Simulation summary

According to SOGGA, a neutral Mn-on-N antisite defect in Mn6N in C2/m (28-atom host supercell, Mn-rich regime) (remark: doubtful: it includes the strain energy of another functional's geometry) has a ΔEf of 2.70 eV.
According to DFT-r2SCAN, neutral interstitial C in Co3Rh in P6_3/mmc (24-atom host supercell, Co-rich regime) has a ΔEf of 1.03 eV.